{"compound": "AgCu3Zn4", "space_group": "P4/mmm", "method": "DFT-PBEsol", "bulk modulus [GPa]": 130}
{"compound": "LiRh7", "space_group": "Fm-3m, No. 225", "method": "GFN1-xTB (tight binding)", "bulk modulus [GPa]": 188}
{"compound": "Al6Ti", "space_group": "C2/m, No. 12", "method": "DFT-PBEsol", "bulk modulus [GPa]": 91}
{"compound": "C6HfMo2Nb4Zr", "space_group": "Pm, No. 6", "method": "PET-OMat-S (machine-learned potential)", "bulk modulus [GPa]": 243}
{"compound": "Zn2Cd2SeTe3", "space_group": "Amm2", "method": "MACE-MPA-0 (machine-learned potential)", "bulk modulus [GPa]": 42}
{"compound": "Hf2ReRh", "space_group": "P4/mmm, No. 123", "method": "DFT-PBEsol", "bulk modulus [GPa]": 214}
{"compound": "PbMg2O3", "space_group": "Immm", "method": "MACE-MPA-0 (machine-learned potential)", "bulk modulus [GPa]": 113}
{"compound": "Ba2CrO6U", "space_group": "Fm-3m, No. 225", "method": "DFT (r2SCAN)", "bulk modulus [GPa]": 152}
{"compound": "InNi2Ta", "space_group": "P4/mmm, No. 123", "method": "DFT-PBEsol", "bulk modulus [GPa]": 158}
{"compound": "cubic sodium metatantalate", "method": "DFT-PBEsol", "bulk modulus [GPa]": 206}
{"compound": "Ag3Co3Ru2", "space_group": "Pmm2, No. 25", "method": "SevenNet-l3i5 (machine-learned potential)", "bulk modulus [GPa]": 126}
{"compound": "AuLu2Mg3Pd2Y", "space_group": "Amm2, No. 38", "method": "PET-OMat-S (machine-learned potential)", "bulk modulus [GPa]": 71}